Simulation summary

With DFT (PBEsol), we obtain for the (001) surface of PdHg (space group P213) (10.4 Å film) a surface formation energy of 0.91 J/m2.
With DFT (PBEsol), we obtain for As substituting for Te in Na5CuO2Te (space group P4/mmm) (1 in 4) a theoretical energy gap between occupied and unoccupied states of 0.000 eV.
Calculations on rhombohedral Co2NiAl4 (space group R3m, rhombohedral) with r2SCAN meta-GGA yield an electronic density of states near the Fermi level (within about 0.2 eV) of 0.459 states/eV per atom, a near-EF spin polarization of -24.91 % and a maximum local spin moment of 1.403 Bohr magnetons.
With vdW-DF2, we obtain for rhombohedral Pb3CdSnS5 (space group R3m, rhombohedral) a theoretical E_gap of 0.53 eV.